First-principles data

amorphous SiO2 surface with an OH density of 4.1 nm⁻², reaction O-H* + Ru(acac)3 → O-Ru(acac)2* + Hacac (Ru(acac)3 = tris(acetylacetonato)ruthenium) at a full inhibitor layer of acetic acid (bound by AcOH + OH* → C2H3O2* + H2O; 3.4 per nm²), less one molecule per cell,, 1.45 nm² cell; rev-vdW-DF2//r²SCAN+rVV10 (remark: not checked against measurements; one patch of a glass that a learned potential made; the slab has a lower form); reaction energy (from the separated reactants to the adsorbed products) -0.13 eV; reaction energy (from the separated reactants to the separated products) 0.23 eV
amorphous HfO2 surface with an OH density of 6.7 nm⁻², reaction O-H* + HfCp(NMe2)3 → O-Hf(NMe2)3* + CpH (HfCp(NMe2)3 = (cyclopentadienyl)tris(dimethylamido)hafnium), 1.19 nm² cell; r²SCAN+rVV10 (remark: not checked against measurements; one patch of a glass that a learned potential made); reaction energy (from the separated reactants to the separated products, with the surface annealed) -0.73 eV
surface step SiH4* + Cl* → SiH3* + HCl* on an Mo(110) slab carrying 8.9 preadsorbed Cl atoms per nm², 1.12 nm² cell; RPBE//rev-vdW-DF2 (remark: not checked against measurements; an adsorbed state may be short-lived; it may split as it lands; the layer rearranges into a higher form than its reference, and a lower one may exist); reaction energy (each species adsorbed separately) 0.84 eV
clean W(110) surface, reaction OctPO3H2 → C8H18O3P* + H* (by O-H scission; OctPO3H2 = octylphosphonic acid), 1.48 nm² cell; rev-vdW-DF2//r²SCAN+rVV10 (remark: not checked against measurements); reaction energy (from the separated reactants to the adsorbed products) -3.67 eV
dissociation step *RhO(CH2CHCH2) → *RhO + *CH2CHCH2 on the (111) facet of Rh; RPBE//rev-vdW-DF2 (remark: this method puts whole depositions too far uphill); reaction energy (each species adsorbed separately) 0.70 eV
CH2NC(CH3)NCH(ads) → CHNC(CH3)NCH(ads) + H(ads) on CoAl(110) with mixed Al/Co termination; optB88-vdW//rev-vdW-DF2 (remark: not checked against measurements); reaction energy (each species adsorbed separately) -0.22 eV
the reaction cyclo[CH(O)CHCHCHCH]* → CHCHCHCHCHO* on Ru(0001); optB88-vdW//rev-vdW-DF2 (remark: not checked against measurements); reaction energy (each species adsorbed separately) -0.47 eV
non-crystalline Si3N4 with 4.3 surface NH2 and 4.3 surface NH per square nanometer, reaction N-H* + HfCl4 → N-HfCl3* + HCl at a full inhibitor layer of dichlorodimethylsilane (bound by SiMe2Cl2 + H* → SiC2H6Cl* + HCl; 2.6 per nm²), less one molecule per cell,, 1.16 nm² cell; r²SCAN+rVV10 (remark: not checked against measurements; its edge-sharing tetrahedra may be unusually reactive; one patch of a glass that a learned potential made; the slab has a lower form); reaction energy (from the separated reactants to the separated products) -0.07 eV
the reaction SiC* → C* + Si* on Si-terminated tetragonal MoSi2(112); r²SCAN+rVV10//rev-vdW-DF2 (remark: not checked against measurements; the surface itself rearranges); reaction energy (each species adsorbed separately) 0.82 eV
bond scission of adsorbed CH3C(N)CH2O that gives CH3C(CH2)N* and O* on copper (111); r²SCAN+rVV10//rev-vdW-DF2 (remark: not checked against measurements); reaction energy (each species adsorbed separately) 0.37 eV
otherwise clean GaN(10-10), reaction H* + H* → H2(g) (recombinative desorption) at two bonded surface atoms (Ga-H and N-H), 1.32 nm² cell; rev-vdW-DF2//r²SCAN+rVV10 (remark: not checked against measurements); reaction energy (to the separated products) 1.75 eV; reaction energy (to the adsorbed products, before desorption) 1.64 eV; desorption energy of the gaseous product 0.11 eV
bare TiN(100) surface, reaction HfCp2Cl2 → Hf(C5H5)2Cl* + Cl* (HfCp2Cl2 = dichlorobis(cyclopentadienyl)hafnium), 1.16 nm² cell; r²SCAN+rVV10 (remark: not checked against measurements); reaction energy (from the separated reactants to the adsorbed products) -1.08 eV
H-covered Si(001)-2×1, with one Ge atom just under the site, reaction H(g) + H* → H2(g) (abstraction by a radical) at a surface Si atom, 2.36 nm² cell; r²SCAN+rVV10 (remark: not checked against measurements); reaction energy (from the separated reactants to the separated products) -1.16 eV; reaction energy (from the separated reactants to the adsorbed products, before desorption) -1.18 eV; desorption energy of the gaseous product 0.02 eV
fluorinated α-Al2O3(1-102), with 8.2 terminal F and 8.2 bridging F per nm², etch step *AlF3 + HF(g) → *AlF3-F + H (on 1 O) (HF splitting its H-F bond), 1.22 nm² cell; rev-vdW-DF2//r²SCAN+rVV10 (remark: not checked against measurements; a surface atom is also pulled from its site; other bonds change too; the product isn't quite the equation's; the surface is metastable, as it has a lower form); reaction energy (from the separated reactants to the product) -1.35 eV
the reaction cyclo[CH(SiCl2)CHCHCHCH]* → (Cp)* + SiCl2* on Si-terminated Mo3Si(110); r²SCAN+rVV10//rev-vdW-DF2 (remark: not checked against measurements); reaction energy (each species adsorbed separately) 0.50 eV
conversion of MoCl4* and H* to MoCl3* and HCl* on the mixed Mo–N termination of β-Mo2N(001); optB88-vdW//rev-vdW-DF2 (remark: this method puts whole depositions too far uphill); reaction energy (each species adsorbed separately) 2.24 eV
CH3CHCH(ads) → CH3CCH(ads) + H(ads) on CoSi2(110) with mixed Co/Si termination; r²SCAN+rVV10//rev-vdW-DF2 (remark: not checked against measurements); reaction energy (each species adsorbed separately) -0.06 eV
otherwise adsorbate-free Si(001)-2×1 at +3.0% in-plane strain, reaction SiH2Cl* → SiH2* + Cl* (decomposition of an adsorbed fragment; the group's Cl moves to a surface Si atom that is three or more bonds from its site, and its Si atom bonds to a surface Si atom that is two bonds from its site) at the two atoms of one dimer (Si-SiH2Cl and Si-Cl), 2.51 nm² cell; RPBE//r²SCAN+rVV10 (remark: not checked against measurements; a bare dimer is flat rather than buckled in some state; its electronic state is in doubt; on this stretched face a flat dimer may be lower; the path was followed in a higher electronic state); reaction energy -0.16 eV
CH2(ads) → CH(ads) + H(ads) on Si-terminated NbSi2(10-12); RPBE//rev-vdW-DF2 (remark: not checked against measurements); reaction energy (each species adsorbed separately) -0.10 eV
reaction Co(tmeda)Cl2* → CoCl2* + tmeda* on Co(0001), tmeda: tetramethylethylenediamine; optB88-vdW//rev-vdW-DF2 (remark: this method puts whole depositions too far uphill; a bond is so stretched that an adsorbate may be little more than its pieces); reaction energy (each species adsorbed separately) 0.38 eV
surface reaction SiH4* + F* → SiH3* + HF* on the Si-terminated (111) surface of C54 TiSi2; r²SCAN+rVV10//rev-vdW-DF2 (remark: not checked against measurements; a pose with a barely broken bond is lower); reaction energy (each species adsorbed separately) 0.71 eV
reaction SiBr3Cl* → SiBr2Cl* + Br* on Si-terminated ZrSi2(021) (axes c < a < b); rev-vdW-DF2 (remark: not checked against measurements); reaction energy (each species adsorbed separately) -1.84 eV
Al(CH3)2* dissociation into Al(CH3)* and CH3* on the Al/Ni-terminated NiAl(110) surface; rev-vdW-DF2 (remark: this method puts whole depositions too far uphill); reaction energy (each species adsorbed separately) 0.25 eV
Si(001)-2×1 surface with a single subsurface P atom beneath the reactive site, otherwise clean, reaction BH2* → BH* + H* (decomposition of an adsorbed fragment; the group's H moves to a surface Si atom that is three or more bonds from its site, and its B atom bonds to a surface Si atom that is two bonds from its site) at the two atoms of one dimer (Si-BH2 and Si-H), 2.36 nm² cell; HSE06-D3(BJ)//r²SCAN+rVV10 (remark: not checked against measurements; its electronic state is in doubt; the surface rearranged as it relaxed); reaction energy 0.30 eV; reaction energy (to the product, at the best site found) -0.39 eV
amorphous WO3 with 4.1 OH per nm² (a model of tungsten's native oxide), reaction O-H* + MoO2Cl2 → O-MoO2Cl* + HCl, 1.46 nm² cell; r²SCAN+rVV10 (remark: not checked against measurements; one patch of a glass that a learned potential made; other bonds change too); reaction energy (from the separated reactants to the adsorbed products) -0.43 eV; reaction energy (from the separated reactants to the separated products) 0.01 eV; desorption energy of the gaseous product 0.44 eV
Al(CH3)ClI(ads) → Al(CH3)Cl(ads) + I(ads) on Al-terminated θ-phase CuAl2(001); rev-vdW-DF2 (remark: this method puts whole depositions too far uphill); reaction energy (each species adsorbed separately) 0.06 eV
model native oxide of Mo: a-MoO3, 4.1 OH nm⁻², reaction O-H* + Ru(EtCp)2 → O-Ru(EtCp)* + EtCpH (Ru(EtCp)2 = bis(ethylcyclopentadienyl)ruthenium), 1.46 nm² cell; HSE06-D3(BJ)//r²SCAN+rVV10 (remark: not checked against measurements; one patch of a glass that a learned potential made); reaction energy (from the separated reactants to the adsorbed products) -0.57 eV; reaction energy (from the separated reactants to the separated products) 0.58 eV; reaction energy (from the separated reactants to the separated products, with the surface annealed) 0.44 eV; desorption energy of the gaseous product 1.16 eV
TaI4(ads) → TaI3(ads) + I(ads) on Al-terminated Al3Ta(110); RPBE//rev-vdW-DF2 (remark: this method puts whole depositions too far uphill); reaction energy (each species adsorbed separately) -0.60 eV